HSE06-D3(BJ)//r²SCAN+rVV10 with a CCSD(T) cluster correction predicts that the reaction O-MoCl4* + GeH4 → O-MoHCl3* + GeH3Cl (ligand swap with a co-reactant; following O-H* + MoCl5 → O-MoCl4* + HCl; the grafted Mo is bonded to one O of the surface) on alpha-cristobalite SiO2 (101) surface, single silanol coverage 4.9 /nm² (cell cross-section 1.63 nm² parallel to the surface) (remark: not checked against measurements) has an E_ads before reaction (negative = bound) of -0.18 eV, a reaction energy ΔE, separated reactants → separated products of 0.20 eV, an energy of reaction from isolated reactants to adsorbed products, before any product desorbs of -0.41 eV and a desorption energy of the volatile product of 0.61 eV.